crystal & symmetry & theory & AFQMC correction to the cohesive energy [eV atom⁻¹] \\
\hline
Ruddlesden-Popper Ba$_{2}$PbO$_{4}$ & - & AFQMC on cohesion (against r2SCAN+rVV10) & -0.13 \\
rhombohedral Al$_{4}$C$_{3}$ & - & AFQMC on cohesion (against r2SCAN) & -0.03 \\
YZnPO & R-3m & AFQMC on cohesion (against r2SCAN) & -0.03 \\
Tl3AlF6 & R-3 & AFQMC on cohesion (against r2SCAN) & 0.03 \\
Au₃K₂RbSb₂ & R3̄m & AFQMC on cohesion (against r2SCAN+rVV10) & -0.16 \\
MgMoN2 & P63/mmc & AFQMC on cohesion (against r2SCAN) & 0.23 \\
CaMgSi & Pnma & AFQMC on cohesion (against r2SCAN) & -0.16 \\
K$_{2}$P & R-3m & AFQMC on cohesion (against r2SCAN) & 0.01 \\